HSE06 on r2SCAN geometries run on amorphous In-Ga-Zn oxide (In:Ga:Zn = 2:1:2), O atom (bonded to 3 In and 1 Ga; 3.70 Å from the defect) at an O vacancy holding one H (charge +1; as H on metal; the missing O was bonded to 2 In and 1 Ga; nearest metals In at 2.0 Å, Ga at 2.0 Å, In at 2.1 Å, Ga at 3.2 Å and Zn at 3.6 Å) (remark: such values missed their lab check; a learned potential made the glass; includes a lasting rearrangement of the glass) finished: ¹⁷O quadrupolar coupling constant C_Q = 2.02 MHz